DFT results

MACE-MPA-0 (machine-learned potential) run on Ba3Sc4O9 in R-3 finished: elastic constant C44 = 40.63 GPa, Poisson's ratio (Voigt–Reuss–Hill average) = 0.279, aggregate compressional wave velocity V_P = 6.285 km s⁻¹, shear sound speed (polycrystalline) = 3.479 km s⁻¹, θ_D^el = 469.5 K
SevenNet-0 (machine-learned potential) run on Sr2CaRuO6 in I4/m finished: atomic volume = 14.0 Å³/atom